When a defect pair of a substitutional As impurity and a substitutional Se impurity in silicon-I (charge 0, spin 1/2, about C3v symmetry, nucleus: Si with 4 Si at 2.36 Å, 4.46 Å from the atom with the most spin, mean of 3 alike) is calculated with DFT-HSE06 (remark: probably depends on the cell's size; the isotropic part lacks core polarization), the principal ²⁹Si hyperfine value (smallest in size) is -12.9 MHz, the principal ²⁹Si hyperfine value (middle in size) is -13.1 MHz and the principal ²⁹Si hyperfine value (largest in size) is -13.2 MHz.